* B2 ruthenium monosilicide, at 6 GPa: PBE (remark: without LO-TO splitting) ω_max(Γ) 244 1/cm
* CdSe (P3221): PBE+D3(BJ) crystallographic density Dx 6.536 g/cm³, average nearest-neighbor distance ⟨dNN⟩ 2.635 Å, unit cell dimension a 4.137 Å, cell length c 9.841 Å, average of the 2 shortest interatomic distances from the Cd site 2.635 Å; vs expt.: CdSe (hexagonal, P63mc): density 5.68 g/cm³ (single crystal, 293 K)
* trigonal Cd3S2Se (P3m1), -1% biaxial strain in the (0001) plane: PBE V/N 27 Å³/atom
* tetragonal BiYSbO4Br (I4/mmm), +1.5% biaxial strain in the (001) plane, other dimensions held: PET-OMat-S (machine-learned potential) (remark: without LO-TO splitting) ω_max(Γ) 522 1/cm
* tetragonal tellurium diiodide (TeI2) (P4_2/mnm): LDA enthalpy of formation -0.3 eV/atom
* rhombohedral ordered In0.2Ga0.8P0.6As0.4 (R3m): PBE unit cell dimension a 4.018 Å, cell length c 49.49 Å, crystallographic density Dx 4.582 g/cm³, average nearest-neighbor distance ⟨dNN⟩ 2.438 Å, shortest center-to-vertex distance in the P coordination polyhedron 2.386 Å, maximum distance from P to its first-shell neighbors 2.569 Å
* monoclinic MoW2S3Se3 (Cm), +0.75% biaxial strain in the (001) plane: PBE+D3(BJ) theoretical band-gap energy 0.8 eV
* orthorhombic ordered Hf0.75Zr0.25O2 (Amm2): PBE theoretical band-gap energy 4.5 eV
* In3PAs2 (Pmm2), +2% biaxial strain in the (001) plane: GFN1-xTB (tight binding) strain energy Es 3.503 meV atom⁻¹, average in-plane stress (σxx + σyy)/2 (tensile > 0) 1.027 GPa
* cubic AuCo3 (Pm-3m): PET-OMat-S (machine-learned potential) V/N 13 Å³/atom
* half-Heusler lithium zinc phosphide, -0.5% uniaxial strain along [001]: PBEsol crystallographic density Dx 3.792 g/cm³, average nearest-neighbor distance ⟨dNN⟩ 2.449 Å, shortest center-to-vertex distance in the Zn coordination polyhedron 2.449 Å, maximum distance from Zn to its first-shell neighbors 2.449 Å
* tetragonal CdPbH4 (P4/mmm): PET-OMAD-S (machine-learned potential) V/N 12 Å³/atom
* orthorhombic Al4MgNiMn2 (Pmmm): PBEsol density of states within about 0.2 eV of the Fermi energy 0.488 states/eV per atom, spin polarization near EF -1.94 %, largest single-site spin moment (m_max) 2.494 μB
* monoclinic TaScCl8 (P2), +2% biaxial strain in the (001) plane: PBE+D3(BJ) (remark: doubtful) V/N 28 Å³/atom
* monoclinic Co4YSrO7 (C2): PBE+U largest single-site spin moment (m_max) 2.770 μB
* CSiO4 (F-43m): PBE K0 179 GPa
* rhombohedral AlZnScO4 (R3m), +2% biaxial strain in the (0001) plane, other dimensions held: PBEsol theoretical minimum direct band gap 3.048 eV
* rhombohedral Al5YN6 (R32): LDA enthalpy of formation -1.8 eV/atom
* cubic SnFeLa2S6 (Fm-3m): RPBE magnetization M 0.2 μB per atom
* Mg3PdAu8 (P-4m2): SevenNet-l3i5 (machine-learned potential) lowest Γ-point phonon frequency excluding acoustic modes (imaginary reported as negative) -48.19 1/cm
* Ba2ZrTiO6 (P4/mmm), +0.8% uniaxial strain along [001]: MACE-MPA-0 (machine-learned potential) strain energy Es 0.663 meV atom⁻¹, uniaxial normal stress (compression negative) 1.833 GPa
* InGaZnO4 (R3m): PBEsol theoretical band-gap energy 1.1 eV; vs expt.: InGaZnO4 (R-3m): band gap 3.5 eV (single crystal)
* hexagonal W5TaN6 (P-6m2): vdW-DF-cx density of states within about 0.4 eV of the Fermi energy 0.466 states/eV per atom
* monoclinic SnTiS4 (P2/m), at 4 GPa: PBE+D3(BJ) unit cell dimension a 5.290 Å, unit cell dimension b 3.472 Å, cell length c 6.155 Å, crystallographic density Dx 4.332 g/cm³, average nearest-neighbor distance ⟨dNN⟩ 2.443 Å, average of the 3 shortest interatomic distances from the S site 2.483 Å